beta-Ga2O3, substitutional Zn on the Ga site complexed with substitutional Sn on the Ga site, in its lowest form at each charge / HSE06 (remark: the pair may not be bound; the supercell may bias an open shell's anisotropy; not checked against measurements) / dE_f/dε_∥ ((001) biaxial strain, tension positive, charge state +2, E_F = E_VBM) -234 meV/% / strain derivative of the defect formation energy under uniaxial tension along [100], charge state +2, Fermi level at the VBM -64 meV/%
hexagonal La2O3, substitutional Y on the La site complexed with substitutional Y on the La site, charge +1, spin 1/2, about Cs symmetry, nucleus: La with 7 O at 2.37 to 2.71 Å, 4.34 Å from the atom with the most spin / HSE06 (remark: the isotropic part lacks core polarization) / ¹³⁹La A-tensor principal component (smallest in magnitude) 2.85 MHz / intermediate-magnitude principal value of the ¹³⁹La hyperfine tensor 2.92 MHz / largest-magnitude principal value of the HFC tensor A(¹³⁹La) 18.7 MHz
Ge substituting for Hf near the a-HfO2/a-SiO2 interface, 0.1 Å into the amorphous HfO2 from interface 2, at a site bonded to 7 O / HSE06 (remark: one site in one model; a metastable level; the glass itself may hold the carrier; not converged with the cell's size; this method missed its lab check) / ε(+1/0) − E_VBM, a-HfO2 0.02 eV / E_c − E(+1/0), amorphous HfO2 5.54 eV / ε(+1/0) − E_VBM, a-SiO2 0.48 eV / E_c − E(+1/0), amorphous SiO2 6.99 eV
rock salt AlN with Be on 8.33% of the cation sites and Si on 8.33% of the cation sites, stress-free, one quasi-random Al40Be4Si4N48 cell / r2SCAN+rVV10 (remark: not checked against measurements) / a-axis lattice parameter 4.007 Å
RuSi (Pm-3m), nickel impurity atoms dissolved, rich limits set by the pure elements or spontaneous vacancies, ignoring other compounds / optB86b-vdW on r2SCAN geometries (remark: not checked against measurements) / Ru-rich equilibrium activation enthalpy of interstitial diffusion, with its most stable site as the zero of energy 5.37 eV / Si-rich equilibrium activation enthalpy of interstitial diffusion, with its most stable site as the zero of energy 5.44 eV
(0001) surface of β-Si3N4 covered by 6.0 NH2 and 6.0 NH per nm², reaction N-H* + TaCl5 → N-TaCl4* + HCl (first ligand exchange), 1.50 nm² cell / rev-vdW-DF2//r2SCAN+rVV10 (remark: not checked against measurements; other bonds change too) / energy of the separated products relative to the separated reactants -0.84 eV
fivefold-coordinated site on GaF3(01-12), ligand transfer F* + SiHCl(CH3)2 → H* + SiFCl(CH3)2, which hands H to a top Ga atom (originally bonded to 5 F), 2.01 nm² cell / HSE06-D3(BJ)//r2SCAN+rVV10 (remark: not checked against measurements) / energy of the most stable bound state found, relative to the separated reactants -1.41 eV / ΔE (most strongly bound state found → separated products) 1.24 eV
bare wurtzite ZnO(10-10), C atom (in C6H18N3Zr; bonded to 3 H and N; one of 6 alike) of the adsorbed product of the step Zr(NMe2)4 → Zr(NMe2)3* + NMe2*, coverage 0.75 per nm² / r2SCAN on r2SCAN+rVV10 geometries (remark: the product may have lower forms) / ground-state q_Bader(C) 0.34 e / QTAIM charge of C in the presence of the core hole, including the hole's charge -0.72 e / number of electrons gained by the adsorbate on core-hole formation from Bader analysis, which overestimates the charge transfer 0.23 / full span of initial-state C 1s XPS shifts within the set of like atoms (highest − lowest) 0.22 eV
bilayer of α-In2Se3-type Al2Se3 (fourfold side down) on α-In2Se3-type Al2Se3 (fourfold side up) sliding from AcBbA BaAcB to AcBbA CbBaC stacking, sites lettered from the bottom, anions in capitals / LDA (remark: not checked against measurements; a change to the β form may be easier than sliding) / sliding barrier (out of AcBbA CbBaC stacking) 13.49 meV per unit cell / sliding barrier per area (out of AcBbA CbBaC stacking) 1.130 meV/Å² / sliding barrier (out of AcBbA BaAcB stacking) 12.28 meV per unit cell
amorphous In-Ga-Zn-O (In:Ga:Zn = 1:4:1), Ga atom (bonded to 4 O; 3.88 Å from the defect) at interstitial H (charge -1; as H on metal; nearest metals In at 1.9 Å, In at 2.1 Å, Ga at 2.8 Å, In at 3.0 Å and Ga at 3.0 Å) / LAK on r2SCAN geometries (remark: such values missed their lab check; a learned potential made the glass; usually not the lowest form at this charge) / nuclear quadrupole coupling constant C_Q of ⁷¹Ga 24.3 MHz
Al substituting for Hf near the a-HfO2/a-InGaZn4O7 interface, 1.0 Å into the amorphous HfO2 from interface 1, at a site bonded to 5 O, Fermi level at the VBM of amorphous InGaZn4O7, against fcc Al and hcp Hf / HISS (remark: one site in one model; a hybrid's energy for a metal is a doubtful reference; not checked against measurements) / E_form(q = 0) 3.75 eV / E_form(q = -1) 5.27 eV
hydroxylated bixbyite In2O3(111) substrate with 3.4 × 10¹⁴ bridging OH groups/cm², In atom (in C2H6InO; bonded to O and C, and to 2 O of the surface) of the adsorbed product of the step O-InMe2* + H2O2 → O-InMe(OMe)* + H2O (earlier: InMe3 binds at O-H and loses Me as CH4), coverage 0.56 per nm² / HSE06 ΔSCF on r2SCAN+rVV10 geometries (remark: its lab check passed, but had no case like this; its calibration, in a metal, may not carry over; the product may have lower forms) / In 3d5/2 binding energy (referenced to the vacuum level of the adsorbate-free surface, calibrated to one measured line) 449.25 eV
one Ni adatom at the triangular-microfaceted B step of the Zn(0001) surface / r2SCAN+rVV10 (remark: a lower site may have been missed; the adatom is metastable, as it's lower once it enters or rearranges the surface) / distance to the nearest Zn atom at the step's foot 2.24 Å / Bader charge at the step's foot -0.27 e / magnitude of the Hirshfeld spin moment at the step's foot 0.00 μB
α-Al2O3 (R-3c), C on Al's site next to a vacancy of O, net spin 0 μB at charge +1 and 1 μB at charge 0, in a metastable form at charge +1 / r²SCAN (remark: it has rearranged away from the named sites; one charge is never the lowest (negative U); such barriers missed their lab check, and real ones can be far lower) / classical electron capture barrier at charge +1 from the configuration coordinate diagram 0.90 eV / Marcus-theory energy barrier to electron capture, initial charge +1 0.88 eV / E_b,p (classical, CC diagram, q = 0 before capture) 0.40 eV / Marcus barrier for hole capture in charge state 0 0.27 eV
Co (Fm-3m), solute In on the (111) surface, unreconstructed, with the B step (close-packed, with a triangular microfacet), on the vicinal (332) surface with terraces 11.3 Å wide, one In per 7.3 Å of step, with In attached to the step as an adatom / RPBE on rescaled PBEsol geometries / In site moment, m(In) 0.1 μB
HfZrO4 (Pc), substitutional N on the O site, on the O site with 2 Hf + 2 Zr neighbours at a mean 2.19 Å, net spin 0 μB at charge +5 and 1 μB at charge +4, in a metastable form at charge +5 / DD-r2SCAN (remark: it has rearranged away from the named sites; a lower electronic state was found; one charge is never the lowest (negative U); an unsure charge correction; a lower structure may be missing; the host also self-traps holes; such barriers missed their lab check, and real ones can be far lower) / E_b,p (classical, CC diagram, q = +4 before capture) 0.14 eV / Marcus barrier for hole capture in charge state +4 0.14 eV